{"compound": "Ag2As2FeMn3Ni3O24P4Pt", "space_group": "#3", "method": "r2SCAN+U", "remark": "the magnetic order is undecided", "magnetization M [μB/atom]": 0.00}
{"compound": "BBe2CuS4", "space_group": "#82", "system": "carriers: electrons", "method": "full matrix elements in PBEsol, on HSE06's bands", "full-matrix-element electron mobility [cm² V⁻¹ s⁻¹]": 320}
{"compound": "Na2S6Ta3", "space_group": "#155", "method": "DFT (r2SCAN)", "magnetization M [μB/atom]": 0.00}
{"compound": "zinc-blende gallium monoarsenide", "space_group": "#216", "method": "phonons at Γ and the response to a field (r2SCAN)", "static relative permittivity supplied to AMSET": 13.6, "effective polar-optical-phonon (POP) energy [meV]": 36}